First-principles data

Task: estimate the BEEF-vdW on rev-vdW-DF2 geometries result for an ordered monolayer of the phosphonic acid C2H7O3P (R-PO(OH)2 → RPO3H* + ½ H2, R = ethyl) on clean Cu(100) (grafting density 5.26 molecules/nm², 2 per simulation cell) (remark: not checked against measurements; a proton has passed between the heads, so the equation gives their average form).
Answer: grafting energy per molecule from the vapour onto the ungrafted surface (favourable when negative) -1.26 eV

Q: What does optB88-vdW on rev-vdW-DF2 geometries give for an ordered monolayer of the thiol C11H22S (R-SH → RS* + H*, R = undec-10-enyl, H* on a surface anion) on bare monoclinic HfO2(-111) (2.29 molecules per nm², 1 per cell) (remark: not checked against measurements)?
A: The grafting energy per molecule from the vapour onto the ungrafted surface (favourable when negative) is -2.76 eV.